{"formula": "surface reaction Mo(CH2CHCH2)(ads) + O(ads) → Mo(CH2CCH2)(ads) + OH(ads) on Mo(111)", "xc": "rev-vdW-DF2", "remark": "this method missed its lab check", "Ea relative to separately adsorbed reactants [eV]": 1.26}
{"formula": "reaction Ti(CH3)Cl3* + Si* → Ti(CH3)Cl2* + SiCl* on Si-terminated C49-TiSi2(021) (axes a < c < b)", "xc": "r2SCAN+rVV10//rev-vdW-DF2", "remark": "the same calculation in rev-vdW-DF2 missed its lab check", "Ea relative to separately adsorbed reactants [eV]": 0.46}